monoclinic Zn2NiCuGe (space group P2/m), SL with (m, n) = (1, 1) | HSE12s | electronic density of states near the Fermi level (within about 0.4 eV) 0.212 states/eV per atom
trigonal MoCrAs4 (space group P-3m1), SL with (m, n) = (2, 2) | r²SCAN | volume per atom 18 Å³ per atom
delafossite CuInO2 (space group R-3m) | RPA@r2SCAN | E_form -1.4 eV atom⁻¹
orthorhombic ZrHf2N (space group Cmmm) | HISS | electronic density of states near the Fermi level (within about 0.4 eV) 0.342 states/eV per atom
monoclinic InSH (space group Pm) | RPA@r2SCAN | E_form -0.5 eV atom⁻¹
2H-CuGaO2 (space group P63/mmc) | WC (remark: doubtful) | hole effective mass mh* harmonically averaged over directions 3.285 mₑ
Na2GeO3 (space group Cmc21) | r²SCAN (remark: doubtful) | hole effective mass mh* harmonically averaged over directions 3.421 mₑ
hexagonal BaHOBr (space group P63mc) | optPBE-vdW (remark: doubtful) | hole effective mass mh* harmonically averaged over directions 1.934 mₑ
SrH2S2, sheet | HSE06+BSE | binding energy of the first direct exciton 1.880 eV | lowest dipole-allowed exciton energy 3.036 eV
tetragonal Co2MoCrTi4 (space group P4/mmm), SL with (m, n) = (1, 1) | PBEsol+DMFT | largest long-lived d-shell local moment in the paramagnetic state 0.922 Bohr magnetons | maximum instantaneous local moment of a d shell 2.213 Bohr magnetons | mass enhancement m*/m 1.468
HoCsSe2 (space group R-3m) | PBEsol+SOC | calculated bandgap energy 0.0 eV
hexagonal GaAuZr (space group P63/mmc) | LDA | E_form -0.7 eV atom⁻¹